Simulation summary

rev-vdW-DF2 run on solid Co(hfac)2(H2O)2, molecular crystal, SG C2/c, 2 f.u./primitive cell (remark: this method missed its lab check on differences between like compounds; probably too high, as the crystal has no thermal expansion or disorder; the crystal has an imaginary mode; a very soft mode may overstate the entropy and pressure) finished: S_gas − S_solid at 298 K and 1 bar = 306 J/(mol K)
rev-vdW-DF2 run on sublimation 1/2 Hf2(C6H15NSi)2(NMe2)4(s) → HfC10H27N3Si(g) (C6H15NSi has SMILES CC(C)(C)[Si](C)(C)[N-2]), molecular crystal, SG P21/c, 2 f.u./primitive cell (remark: this method missed its lab check on differences between like compounds; probably too high, as the crystal has no thermal expansion or disorder) finished: S_gas − S_solid at 298 K and 1 bar = 253 J/(mol K)
rev-vdW-DF2 run on solid Cr(C8H12BN)(CO)3 (C8H12BN has SMILES C1=CB2CCCCN2C=C1), molecular crystal, SG P21/c, 4 f.u./primitive cell (remark: this method missed its lab check on differences between like compounds; probably too high, as the crystal has no thermal expansion or disorder) finished: S_gas − S_solid at 298 K and 1 bar = 216 J/(mol K)
rev-vdW-DF2 run on solid Hf(C9H19O4Si2)2(OSiMe3)2 (C9H19O4Si2 has SMILES C[Si](C)(C)OC(=O)C=C([O-])O[Si](C)(C)C), molecular solid in C2/c, primitive cell of 2 formula units, assumed to pack like the corresponding zirconium compound (remark: this method missed its lab check on differences between like compounds; probably too high, as the crystal has no thermal expansion or disorder) finished: S_gas − S_solid at 298 K and 1 bar = 337 J/(mol K)